At the ωB97X-D3(BJ) level, gaseous SiCl3(OiPr)⁻ (doublet, anion of: trichloro(isopropoxy)silane) shows a zero-point energy E_ZP of 2.814 eV.
At the ωB97X-D3(BJ) level, gaseous Ni(NMe2)⁺ (triplet, cation of: (dimethylamido)nickel) shows a zero-point energy E_ZP of 2.193 eV.
According to ωB97X-D3(BJ), gaseous BaS⁻ (doublet, anion of: barium monosulfide) has a zero-point energy E_ZP of 0.023 eV and a vibrational wavenumber in the harmonic approximation of 378 1/cm.
According to ωB97X-D3(BJ), gaseous BH(OEt)⁻ (singlet, anion of: ethoxohydridoboron) has a zero-point energy E_ZP of 2.171 eV.
At the ωB97X-D3(BJ) level, gaseous CH3Br⁺ (doublet, cation of: bromomethane) shows a zero-point energy E_ZP of 0.946 eV, a min. harmonic vib. freq. of 540 1/cm and a highest harmonic frequency of 3157 1/cm.
At the ωB97X-D3(BJ) level, gaseous GeCl2(NEtMe)⁻ (singlet, anion of: dichloro(ethylmethylamido)germanium) shows a zero-point energy E_ZP of 3.062 eV.
At the ωB97X-D3(BJ) level, gaseous OCH2CF3⁺ (singlet, rearranged, cation of: 2,2,2-trifluoroethoxyl radical) shows a zero-point energy E_ZP of 1.252 eV, a min. harmonic vib. freq. of 60 1/cm and a highest harmonic frequency of 3239 1/cm.
According to ωB97X-D3(BJ), gaseous Nb(NtBu)(OH)⁻ (quartet, anion of: (tert-butylimido)(hydroxo)niobium) (remark: a ground state's spin is unsure) has a zero-point energy E_ZP of 3.730 eV.